tetragonal LiNa₂AgI₄ (I4̄2m)
functional: DD-RSH-CAM
calculated band gap: 5.7 eV

monoclinic CsHSe (P2₁/m)
functional: BEEF-vdW
calculated band gap: 2.7 eV

rhombohedral ordered CaSe₀.₅Te₀.₅ (R3m)
functional: HSE06 hybrid DFT
calculated band gap: 2.4 eV

tetragonal Al₂BP₂As (I4̄m2), uniaxially strained by -1% along [100]
functional: HSE06 hybrid DFT
calculated band gap: 1.4 eV

trigonal Sn₆SSeTe₄ (P3m1)
functional: HLE17
calculated band gap: 0.7 eV

trigonal Ti₂TaS₅Se (P3m1)
functional: HISS
calculated band gap: 0.0 eV

orthorhombic barium yttrium oxide (Cmcm), keeping the BaLa₂O₄ lattice
functional: HSE12s
calculated band gap: 4.8 eV

rhombohedral MnGaF₆ (R3̄)
functional: r2SCAN meta-GGA
calculated band gap: 0.0 eV

hexagonal Zr₂CdZn₆ (P6/mmm)
functional: SCAN
calculated band gap: 0.0 eV

hexagonal RbY₂InS₄ (P6̄m2), (112̄0)-plane biaxial strain: +2%
functional: DD-RSH-CAM
calculated band gap: 2.8 eV

orthorhombic Al₄N₃As (Pmm2), keeping the Ga₄N₃As lattice
functional: DFT (PBEsol)
calculated band gap: 0.0 eV

trigonal In₂Ga₄P₃Sb₃ (P3m1)
functional: r2SCANh
calculated band gap: 0.4 eV